Ba2La3Cu2CmO10 in Amm2 / HSE / computed least direct gap 3.92 eV / computed band gap with spin-orbit coupling 3.44 eV